Calculated properties

Task: estimate the r2SCAN + spin-orbit coupling result for Sr3GeO5 (P-43m).
Answer: r²SCAN bandgap including SOC 2.88 eV

Q: What does r²SCAN give for RuAuZn2 (P4/mmm)?
A: The Ru 4d orbital occupancy per atom is 7.9, the occupied Ru 4d band centre relative to EF is -1.71 eV, the Au 5d orbital occupancy per atom is 9.8, the occupied Au 5d band centre relative to EF is -5.01 eV, the Zn 3d orbital occupancy per atom is 10 and the occupied Zn 3d band centre relative to EF is -7.22 eV.